PtScGe (Pnma, orthorhombic) / DFT-r2SCAN / ħΩ_p: 4.0 eV / ⟨v_F²⟩^(1/2): 0.54 ×10⁶ m/s / D(EF) including both spins: 0.36 per eV per atom / λ: 0.46 / electron–phonon transport coupling constant λtr: 0.46 / phonon energy at which the cumulative transport electron-phonon coupling reaches half its total: 14 meV